Sn9Si in No. 160; PET-OMat-S (machine-learned potential); elastic constant C44: 18.28 GPa; Poisson's ratio (Hill average): 0.266; Vickers hardness (empirical estimate): 3.101 GPa; longitudinal speed of sound in a polycrystal: 3.519 km/s; transverse speed of sound in a polycrystal: 1.988 km/s; elastic Debye temperature: 201.2 K